Crystal	Symmetry	Theory	Remark	Result
LaV2O6	No. 12	SevenNet-0 (machine-learned potential)	doubtful: it relaxed to a cell whose proportions differ from the given one's by over 8%	modulus of rigidity (Hill average) 22.98 GPa; Young's modulus E in the Hill approximation 63.32 GPa; VRH Poisson's ratio 0.378; aggregate compressional wave velocity V_P 5.616 km/s; S-wave velocity of the polycrystalline material 2.489 km/s; Debye temperature (elastic) 326.8 K
BeCdHg4Zn2Te8	Cm	r2SCAN0	-	calculated direct band gap 1.546 eV